compound & symmetry & system & theory & result & experimental value \\
\hline
CdZnSeTe & No. 156 & - & HSE03 & computed direct band gap 0.652 eV & - \\
YTaO$_{4}$ & No. 4 & -0.5% (010) biaxial strain & HSE06@PBE & computed electronic band gap 5.00 eV & YTaO4 (phase not stated): optical gap = 5.1 eV (undoped, absorption and luminescence spectra) \\
GeSn$_{5}$ & No. 156 & ε_[0001] = -4.5%, uniaxial & GGA-PBEsol & DOS within ~0.2 eV of E$_{F}$ 0.106 states/eV per atom; strain-induced change in total energy 15.49 meV/atom; σ (uniaxial, tension positive) -3.117 GPa & - \\
Ga3PAs2 & P3m1 & - & optB88-vdW & hole effective mass m$_{h}$* harmonically averaged over directions 0.139 mₑ & - \\